Computed values

Calculations on gaseous CF3CH=CHCF3⁻ (doublet, anion of: (E)-1,1,1,4,4,4-hexafluoro-2-butene) with ωB97X-D3(BJ) yield a Hirshfeld spin population on each C atom that bears no H of 0.08 and a Hirshfeld spin density on each CH group of 0.35.